First-principles data

compound; theory; volume [Å³/atom]
spinel V₂CuS₄; LAK; 17.9